Crystal & Space group & System & Theory & Remark & Net spin moment of the cell [μB] & Largest spin moment on one atom [μB] \\
\hline
Sc₄InGa₃N₈ & P3m1, No. 156 & neutral nitrogen vacancy (site 8 of 8), 48-atom cell & DFT (LDA) & doubtful & 0.125 & 0.028 \\
zinc blende InSb & F4̄3m, No. 216 & palladium-on-indium substitution, 1 in 16 & DFT (LDA) & doubtful & 0.004 & 0.000 \\
Sr₂Zn₂Sb₂O & P6₃/mmc, No. 194 & neutral strontium vacancy (3-fold site), 42-atom cell & DFT-PBEsol & doubtful: the moment doesn't fit the electron count, so bands are partly filled on this k-mesh & 0.824 & 0.039 \\
cubic InN & - & chlorine-on-nitrogen substitution, 1 in 16 & DFT-PBEsol & doubtful & 0.368 & 0.013 \\